PBEsol on HSE06 geometries run on aluminum nitride, vacancy–Zn defect pair (V(Al)–Zn(Al)), charge -1, spin 3/2, about Cs symmetry, nucleus: Al with 4 N at 1.83 to 1.90 Å, 3.86 Å from the atom with the most spin, mean of 2 alike (remark: the isotropic part lacks core polarization) finished: isotropic ²⁷Al hyperfine coupling a = -6.52 MHz, axial ²⁷Al hyperfine coupling b (A∥ = a + 2b) = 0.35 MHz
HSE06 run on θ-alumina, vacancy–N defect pair (V(Al)–N(O)), charge 0, spin 1, on the Al site with 4 O at a mean 1.77 Å and the O site with 3 Al at a mean 1.83 Å, about Cs symmetry, nucleus: Al with 6 O at 1.89 to 1.98 Å, part of the defect, 3.75 Å from the atom with the most spin (remark: the isotropic part lacks core polarization) finished: isotropic ²⁷Al hyperfine coupling a = -0.07 MHz, axial ²⁷Al hyperfine coupling b (A∥ = a + 2b) = 0.36 MHz